PBE+D3(BJ) gives the neutral point defect V_Cl (2-fold site) in hafnium tetrachloride in P1̄, #2 (supercell size: 30 atoms, chemical potential limit: Cl-rich) a formation energy E_f of 4.03 eV.

SevenNet-l3i5 (machine-learned potential) predicts that the neutral point defect V_Ba (site 1 of 2) in Ba₂SrTi₃O₉ in P4mm, #99 (30-atom cell, μi = μi(pure element)) has a formation energy E_f of 8.38 eV.

PET-MAD-S 1.6 (machine-learned potential) gives the neutral point defect Cu_S (5-fold site) in hexagonal copper monosulfide (supercell size: 36 atoms, chemical potential limit: Cu-rich) a formation energy E_f of 2.91 eV.

SevenNet-0 (machine-learned potential) gives a neutral Si-on-Co antisite (site 1 of 2) in Co3NiSi8 in Cmmm (24-atom cell, from the pure elements) a formation energy E_f of 2.52 eV.